Computed values

According to r²SCAN+rVV10, a shorted thin-film capacitor of wurtzite-structured Al0.67Sc0.33N(0001) with Ti-terminated TiN(111) as top and bottom electrodes (8 cation planes thick, ordered alloy with zigzag chains of the rarer cation, rock-salt TiN strained to fit the film, abrupt single-domain model, polarized from bottom to top, with one added N atom in the layer of cation plane 4 from the bottom, one per 55 Å², neutral cell, planes counted from the interface that the polarization points away from) (remark: not checked against measurements; the electrode is strained by up to 5.6%) has a cation–anion polar displacement along the film normal in cation plane 1 of 0.68 Å, a cation–anion polar displacement along the film normal in cation plane 2 of 0.57 Å, a cation–anion polar displacement along the film normal in cation plane 3 of 0.57 Å, a cation–anion polar displacement along the film normal in cation plane 4 of 0.68 Å, a cation–anion polar displacement along the film normal in cation plane 5 of 0.50 Å and a cation–anion polar displacement along the film normal in cation plane 6 of 0.48 Å.